Simulation summary

BaSi2 (barium disilicide) (P6/mmm, hexagonal) by PBE+D3 => heat of formation -0.38 eV per atom; vs expt.: BaSi2 (Pnma): formation enthalpy = -36.6 kcal/mol, or -0.529 eV/atom (298 K)